Simulation summary

We ran PET-OMAD-S+D3(BJ) (machine-learned potential) on nitrogen [P6_3/mmc] (uniaxial strain ε = +4.5% along [11-20]) (remark: doubtful: it relaxed to a cell whose proportions differ from the given one's by over 8%) and found that its volume is 25.5 Å³/atom.
As measured, unstrained SiC (4H, P63mc) has a static permittivity of 9.7 (300 K). We ran r²SCAN on 21R-SiC [R3m] (+2.4% uniaxial strain along [1-100]) and found that its static dielectric constant is 10.0.
When Co1 Rh1 W2 [Pmm2] is calculated with r²SCAN, the calculated band gap is 0.00 eV.
When Nb1 Ni5 [P-62m] is calculated with OFR2, the calculated band gap is 0.00 eV.
We ran PBEsol on Na2LiAg2AuC6 [C2] and found that its mean electronic relative permittivity is 4.088 and its long-wavelength refractive index (mean over directions) is 2.022.
We ran r2SCAN+D4 on K2NiF4-type dicalcium silicate [I4/mmm] (ε = +2.4% along [110], all other strain components zero) and found that its static dielectric constant is 16.3.
When aluminum oxide [R3m] (+2.4% biaxial strain parallel to (10-10)) is calculated with PET-MAD-S 1.6+D3(BJ) (machine-learned potential), the energy relative to the unstrained cell is 11.35 meV/atom and the mean in-plane stress, positive in tension is 8.248 GPa.
When Mo1 Ru4 Sc3 [P4/mmm] is calculated with HSE06, the calculated band gap is 0.00 eV.